| Compound | Space group | Theory | Remark | Enthalpy of mixing ΔH_mix from the P4/mmm end members ScGaN2 and ScInN2 [meV/atom] |
|---|---|---|---|---|
| Sc3In2GaN6 | C2/m | DFT-PBEsol | doubtful: it includes the strain energy of another functional's geometry | 2.977 |